DFT results

formula; space group; case; functional; remark; isotropic ²⁹Si hyperfine parameter A_iso [MHz]; b(²⁹Si) (A∥ = a + 2b) [MHz]
diamond cubic Si; Fd-3m; Al on Si's site next to B on Si's site, charge -1, spin 1/2, about C3v symmetry, nucleus: Si with 4 Si at 2.36 to 2.37 Å, 6.11 Å from the atom with the most spin, mean of 3 alike; DD-PBE0 on HSE06 geometries; "probably depends on the cell's size; the isotropic part lacks core polarization"; -2.56; -2.63
beta-trisilicon tetranitride; -; Vac_N-P_Si, charge +1, spin 1/2, on the N site with 3 Si at a mean 1.74 Å, about C1 symmetry, nucleus: Si with 3 N at 1.73 to 1.75 Å, 2.96 Å from the atom with the most spin; r2SCAN on HSE06 geometries; "this charge is never the stable one; the isotropic part lacks core polarization"; -258; -19.7